Calculated properties

We ran PBEsol on HSE06 geometries on a vacancy of B in h-BN (space group P63/mmc) (at the measured lattice, charge -2, spin 1/2, about Cs symmetry, nucleus: B with 3 N at 1.44 to 1.46 Å, 3.8 Å from the atom with the most spin, mean of 2 alike) and found that its ¹¹B Fermi contact term A_iso is 5.36 MHz, its b(¹¹B) (A∥ = a + 2b) is 0.75 MHz, its ¹¹B nuclear quadrupole coupling eQV_zz/h is 3.40 MHz and its Voronoi atomic spin population ρ is 0.004 electrons.